Computed values

1. MgAgZn₂Te₄ in #40: r²SCAN ΔEf -0.50 eV atom⁻¹
2. cubic potassium hexafluoroaluminate, Immm starting geometry: MS2 (remark: doubtful: it includes the strain energy of another functional's geometry) ΔEf -3.09 eV atom⁻¹; vs experiment: K3AlF6 (I41/a): formation enthalpy = -795 kcal/mol (298 K)